compound & symmetry & system & method & remark & result \\
\hline
4H-silicon carbide & - & defect pair of a Mg dopant on a Si site and a Si-on-C antisite defect, 4H polytype, charge +3, Cs symmetry, local vibrational mode: the 3rd highest of 4, mostly of atoms other than the defect's Si, in a phonon gap & r2SCAN meta-GGA & its lab check passed, but had no case like this & isotopic shift Δω in the harmonic approximation (¹³C relative to ¹²C at a site 1.97 Å from the Si of the defect) -11.1 cm^-1 \\
wurtzite GaN & P63mc & B on Ga's site next to a vacancy of N, charge +3, Cs symmetry, local vibrational mode: the 4th highest of 9 & r2SCAN meta-GGA & may lie within the host's longitudinal optical band & harmonic vibrational frequency shift on substituting ¹⁰B for the defect's ¹¹B 23.8 cm^-1 \\